Computed values

Compound & Symmetry & Functional & Result \\
\hline
ilmenite sodium niobate & - & r²SCAN & mean Bader charge (Na) 0.89 e; mean Bader charge (Nb) 2.81 e; mean Bader charge (O) -1.23 e \\
La$_3$AlTiS$_7$ & P6$_3$, no. 173 & r²SCAN & mean Bader basin volume (La) 21.0 Å³; mean Bader basin volume (Al) 5.0 Å³; mean Bader basin volume (Ti) 10.6 Å³; mean Bader basin volume (S) 28.6 Å³ \\
Hf$_3$CoRhCuAl$_3$ & P$\bar{6}$, no. 174 & r²SCAN & bulk modulus 154 GPa \\
SrY$_2$RhO$_6$ & P2$_1$/c, no. 14 & r²SCAN & elastic constant (C11) 230 GPa; elastic constant (C12) 103 GPa; elastic constant (C13) 78.2 GPa; elastic constant (C22) 285 GPa; elastic constant (C23) 72.4 GPa; elastic constant (C33) 136 GPa \\